{"compound": "Gd2WO6", "space_group": "No. 19", "method": "Boltzmann equation in the hybrid HSE06", "remark": "without scattering by spins", "κ_L,max/κ_L,min (HSE06, 300 K)": 1, "phonon thermal conductivity κ_ph at 300 K in the direction of poorest heat conduction, calculated with HSE06 [W/(m·K)]": 2.95, "average lattice thermal conductivity at 300 K from the Boltzmann transport equation (HSE06) [W/(m·K)]": 2.99}